ordered IrAs0.5P1.5 (space group P2_1)
functional: r²SCAN+rVV10
mass that the first step takes up as O2: 10.9 %

magnesium vanadium oxide (Mg5VO6) (space group C2/m)
functional: r²SCAN+U
largest atomic moment: 2.24 μB
magnetisation: 0.00 T
lead of parallel spins over the best other order: -4 meV per magnetic atom